CoReF6 in R-3 was studied in r2SCAN+U shifted to the HSE06 gap, where its onset of direct absorption at 1 per μm equals 4.46 eV, its calculated onset above band gap equals 0.48 eV, its onset of direct absorption at 10 per μm equals 4.49 eV, its direct absorption at 589 nm equals 0.00 per μm and its efficiency of an ideal solar cell 0.5 μm thick by direct absorption equals 0.0 %.
NbCa2Na3O6 in Fddd was studied in r2SCAN shifted to the HSE06 gap, where its onset of direct absorption at 1 per μm equals 5.56 eV, its calculated onset above band gap equals 0.24 eV, its onset of direct absorption at 10 per μm equals 5.75 eV, its direct absorption at 589 nm equals 0.00 per μm and its efficiency of an ideal solar cell 0.5 μm thick by direct absorption equals 0.0 %.
C10H18CdN4O8 in C2/m was studied in r2SCAN+rVV10 shifted to the HSE06 gap, where its onset of direct absorption at 1 per μm equals 5.55 eV, its calculated onset above band gap equals 0.10 eV, its onset of direct absorption at 10 per μm equals 5.59 eV, its direct absorption at 589 nm equals 0.00 per μm and its efficiency of an ideal solar cell 0.5 μm thick by direct absorption equals 0.0 %.
Na2SrNpO4 in P2/m was studied in r2SCAN shifted to the HSE06 gap, where its onset of direct absorption at 1 per μm equals 3.56 eV, its calculated onset above band gap equals 0.54 eV, its onset of direct absorption at 10 per μm equals 3.64 eV, its direct absorption at 589 nm equals 0.00 per μm and its efficiency of an ideal solar cell 0.5 μm thick by direct absorption equals 1.0 %.
orthoferrite YbFeO3 in Pnma was studied in r2SCAN+U shifted to the HSE06 gap, where its onset of direct absorption at 1 per μm equals 3.66 eV, its calculated onset above band gap equals 0.00 eV, its onset of direct absorption at 10 per μm equals 3.72 eV, its direct absorption at 589 nm equals 0.00 per μm and its efficiency of an ideal solar cell 0.5 μm thick by direct absorption equals 0.7 %.
Within r2SCAN shifted to the HSE06 gap, orthorhombic CaHfO3 in Pnma is found to have an onset of direct absorption at 1 per μm of 6.28 eV, a calculated onset above band gap of 0.13 eV, an onset of direct absorption at 10 per μm of 6.56 eV, a direct absorption at 589 nm of 0.00 per μm and an efficiency of an ideal solar cell 0.5 μm thick by direct absorption of 0.0 %.
Within r2SCAN shifted to the HSE06 gap, MgCs3H5 in I4/mcm is found to have an onset of direct absorption at 1 per μm of 3.74 eV, a calculated onset above band gap of 0.20 eV, an onset of direct absorption at 10 per μm of 5.00 eV, a direct absorption at 589 nm of 0.00 per μm and an efficiency of an ideal solar cell 0.5 μm thick by direct absorption of 0.5 %.
CdMg2Cl6 in C2/m was studied in r2SCAN+rVV10 shifted to the HSE06 gap, where its onset of direct absorption at 1 per μm equals 5.87 eV, its calculated onset above band gap equals 0.22 eV, its onset of direct absorption at 10 per μm equals 6.42 eV, its direct absorption at 589 nm equals 0.00 per μm and its efficiency of an ideal solar cell 0.5 μm thick by direct absorption equals 0.0 %.
Within r2SCAN shifted to the HSE06 gap, Ca5SeS4 in C2/m is found to have an onset of direct absorption at 1 per μm of 4.10 eV, a calculated onset above band gap of 0.87 eV, an onset of direct absorption at 10 per μm of 4.24 eV, a direct absorption at 589 nm of 0.00 per μm and an efficiency of an ideal solar cell 0.5 μm thick by direct absorption of 0.1 %.
Pb2RbCsF6 in Amm2 was studied in r2SCAN shifted to the HSE06 gap + SOC, where its onset of direct absorption at 1 per μm equals 4.05 eV, its calculated onset above band gap equals 0.00 eV, its onset of direct absorption at 10 per μm equals 4.86 eV, its direct absorption at 589 nm equals 0.00 per μm and its efficiency of an ideal solar cell 0.5 μm thick by direct absorption equals 0.0 %.
TiAg2I6O18 in R-3 was studied in r2SCAN shifted to the HSE06 gap, where its onset of direct absorption at 1 per μm equals 3.99 eV, its calculated onset above band gap equals 0.11 eV, its onset of direct absorption at 10 per μm equals 4.26 eV, its direct absorption at 589 nm equals 0.00 per μm and its efficiency of an ideal solar cell 0.5 μm thick by direct absorption equals 0.0 %.
Within r2SCAN+rVV10 shifted to the HSE06 gap, C5H12CuN2O4 in P-1 is found to have an onset of direct absorption at 1 per μm of 3.97 eV, a calculated onset above band gap of 0.01 eV, an onset of direct absorption at 10 per μm of 3.97 eV, a direct absorption at 589 nm of 0.00 per μm and an efficiency of an ideal solar cell 0.5 μm thick by direct absorption of 0.0 %.
Within r2SCAN+rVV10 shifted to the HSE06 gap, C10H8I2N2Zn in C2/c is found to have an onset of direct absorption at 1 per μm of 3.44 eV, a calculated onset above band gap of 0.06 eV, an onset of direct absorption at 10 per μm of 4.01 eV, a direct absorption at 589 nm of 0.00 per μm and an efficiency of an ideal solar cell 0.5 μm thick by direct absorption of 1.5 %.
ZnTa2O6 (zinc tantalate) in C2/m was studied in r2SCAN shifted to the HSE06 gap, where its onset of direct absorption at 1 per μm equals 5.80 eV, its calculated onset above band gap equals 0.17 eV, its onset of direct absorption at 10 per μm equals 6.25 eV, its direct absorption at 589 nm equals 0.00 per μm and its efficiency of an ideal solar cell 0.5 μm thick by direct absorption equals 0.0 %.
Within r2SCAN shifted to the HSE06 gap, AlNbO4 (aluminium niobate) in I41md is found to have an onset of direct absorption at 1 per μm of 4.39 eV, a calculated onset above band gap of 0.73 eV, an onset of direct absorption at 10 per μm of 4.83 eV, a direct absorption at 589 nm of 0.00 per μm and an efficiency of an ideal solar cell 0.5 μm thick by direct absorption of 0.0 %.
ordered Mg0.75Zn0.25Br2 in R-3m was studied in r2SCAN+rVV10 shifted to the HSE06 gap, where its onset of direct absorption at 1 per μm equals 4.67 eV, its calculated onset above band gap equals 0.14 eV, its onset of direct absorption at 10 per μm equals 6.12 eV, its direct absorption at 589 nm equals 0.00 per μm and its efficiency of an ideal solar cell 0.5 μm thick by direct absorption equals 0.0 %.
Within r2SCAN+U+rVV10 shifted to the HSE06 gap, CaMnI4 in C2/m is found to have an onset of direct absorption at 1 per μm of 4.17 eV, a calculated onset above band gap of 0.41 eV, an onset of direct absorption at 10 per μm of 4.62 eV, a direct absorption at 589 nm of 0.00 per μm and an efficiency of an ideal solar cell 0.5 μm thick by direct absorption of 0.0 %.
Within r2SCAN shifted to the HSE06 gap, SrYPuO6 in P-31c is found to have an onset of direct absorption at 1 per μm of 3.35 eV, a calculated onset above band gap of 0.11 eV, an onset of direct absorption at 10 per μm of 3.67 eV, a direct absorption at 589 nm of 0.00 per μm and an efficiency of an ideal solar cell 0.5 μm thick by direct absorption of 1.9 %.
Within r2SCAN shifted to the HSE06 gap, Mo3ThK2O12 in C2/c is found to have an onset of direct absorption at 1 per μm of 5.06 eV, a calculated onset above band gap of 0.02 eV, an onset of direct absorption at 10 per μm of 5.40 eV, a direct absorption at 589 nm of 0.00 per μm and an efficiency of an ideal solar cell 0.5 μm thick by direct absorption of 0.0 %.
Ca2SF2 in P-3m1 was studied in r2SCAN shifted to the HSE06 gap, where its onset of direct absorption at 1 per μm equals 5.44 eV, its calculated onset above band gap equals 0.67 eV, its onset of direct absorption at 10 per μm equals 5.51 eV, its direct absorption at 589 nm equals 0.00 per μm and its efficiency of an ideal solar cell 0.5 μm thick by direct absorption equals 0.0 %.
Within r2SCAN+rVV10 shifted to the HSE06 gap, C14H18Cl2N2 in C2 is found to have an onset of direct absorption at 1 per μm of 5.03 eV, a calculated onset above band gap of 0.23 eV, an onset of direct absorption at 10 per μm of 5.05 eV, a direct absorption at 589 nm of 0.00 per μm and an efficiency of an ideal solar cell 0.5 μm thick by direct absorption of 0.0 %.
YbO(OH) (ytterbium oxyhydroxide) in P21/m was studied in r2SCAN shifted to the HSE06 gap, where its onset of direct absorption at 1 per μm equals 4.64 eV, its calculated onset above band gap equals 0.04 eV, its onset of direct absorption at 10 per μm equals 4.83 eV, its direct absorption at 589 nm equals 0.00 per μm and its efficiency of an ideal solar cell 0.5 μm thick by direct absorption equals 0.0 %.
Within r2SCAN shifted to the HSE06 gap + SOC, Ba2PoF8 in Imm2 is found to have an onset of direct absorption at 1 per μm of 5.32 eV, a calculated onset above band gap of 0.05 eV, an onset of direct absorption at 10 per μm of 5.40 eV, a direct absorption at 589 nm of 0.00 per μm and an efficiency of an ideal solar cell 0.5 μm thick by direct absorption of 0.0 %.
Within r2SCAN+U shifted to the HSE06 gap, Ba2Cu2VF12 in P-1 is found to have an onset of direct absorption at 1 per μm of 3.24 eV, a calculated onset above band gap of 0.00 eV, an onset of direct absorption at 10 per μm of 3.27 eV, a direct absorption at 589 nm of 0.00 per μm and an efficiency of an ideal solar cell 0.5 μm thick by direct absorption of 1.4 %.